FeAsO4 (iron(III) arsenate) [C2] / PBEsol+DMFT / largest paramagnetic-state d-shell local moment at long times: 4.677 μB / max. instantaneous d moment: 4.707 μB
InGa6As7 [R3], neutral Cu interstitial, supercell size: 28 atoms / HSE / theoretical maximum gap around the Fermi energy: 0.966 eV / theoretical HOMO-LUMO energy gap ΔEHL: 0.000 eV
Sr2Cu4Ga3Sn [P-4m2] / r2SCAN+SOC / near-Fermi-level density of states (DOS, window half-width ≈ 0.4 eV): 0.418 states/eV per atom
ScPd4As2(001) [P4_2/mnm], film 10.0 angstroms in thickness / rMS-RPBEl / theoretical Eg: 0.00 eV
MgRuO4, (001) film, about 10 Å thick (on the ordered crystal's own axes), with Se for the outermost O / BLYP / net magnetization: 0.07 μB/atom
Mn3Co7(101) [P4/mmm], film 9.6 angstroms in thickness / GGA-PBEsol (remark: not the ground state; doubtful) / surface energy: 3.19 J m-2
β′-Mg9Si5, substitutional In impurity at the Si site (site 3 of 3), substitution level 1/10 / r²SCAN / unit-cell edge length a: 7.231 Å / unit-cell parameter c: 12.23 Å / average bond length at the dopant site (9 nearest neighbors): 2.923 Å / per-atom volume change ΔV/V0: 2.010 %
MnPtSe3S [Pm] / SCAN+rVV10 (remark: doubtful: the cell isn't fully relaxed) / volume per atom: 20.8 Å3/atom